Bi2 La3 Te1(010) [Immm, no. 71] (9.8-Å-thick slab) was studied in r²SCAN, where its surface energy γ equals 0.50 J/m2.
The Pb_Ag defect in Ag1 In1 [P6/mmm, no. 191] (1 out of 18) was studied in r²SCAN, where its lattice constant a equals 5.805 Å, its c-axis lattice parameter equals 4.822 Å, its avg. dopant–NN distance (10 neighbors) equals 3.054 Å and its ΔV_atom/V_atom equals 2.483 %.
Within DFT-LDA, a neutral Ga vacancy (next to 3 As and 1 P) in Ga3AlPAs3 [P3m1] (32-atom cell) (remark: doubtful) is found to have a M_tot per cell of 0.000 μ_B and a largest on-site spin moment of 0.000 μ_B.
SrCuNiP2 [I-4m2] was studied in HSE, where its computed band-gap energy equals 0.00 eV.
Within HSE, the Ga_C defect in 3R β-CuCNS (1 out of 8) is found to have a ΔE_sub of 2.15 eV.
Within GGA-PBEsol, ordered Cs2SnBr1.5Cl0.5I2 [C2/m, no. 12] is found to have an effective mass of electrons of 0.18 m0.
LaPtAuAl5 [Imm2] was studied in PET-OMat-S (machine-learned potential), where its shear modulus (VRH average) equals 44.84 GPa, its E_Hill equals 115.9 GPa, its Voigt-Reuss-Hill Poisson ratio ν_VRH equals 0.292, its polycrystalline longitudinal sound velocity equals 4.603 km/s, its polycrystalline shear wave velocity equals 2.496 km/s and its elastic Debye temperature θ_D equals 309.6 K.
Within GGA-PBEsol, Cs1 Se2 V1(100) [C2/c, no. 15] (10.5-Å-thick slab) is found to have a density of states within about 0.2 eV of the Fermi energy of 0.507 states/eV per atom, a spin polarization ratio near the Fermi energy of -39.11 % and a largest on-site spin moment of 0.634 μ_B.